According to rev-vdW-DF2, CH₃CH₂CH₂CH₃(ads) on Si-terminated TiSi₂(111), C54 phase (remark: this method missed its lab check) has an E_ads (negative if bound) of -0.37 eV and an E_f (vs. CH₄(g), H₂(g)) of 1.58 eV. At the optB88-vdW//rev-vdW-DF2 level, Al(CH₃CH(CH₃)O)I2(ads) on Al₃Ti(110) with outermost Al layer (remark: the same calculation in rev-vdW-DF2 missed its lab check) shows an E_ads (negative if bound) of -2.96 eV and a formation energy w.r.t. Al(s) + CH₄(g) + H₂O(g) + HI(g) + H₂(g) of -3.75 eV.